DFT results

DFT-PBE run on RuCuAl4 (P4/mmm, no. 123) finished: D(E) averaged from about 0.2 eV below to about 0.2 eV above EF = 0.345 states/eV per atom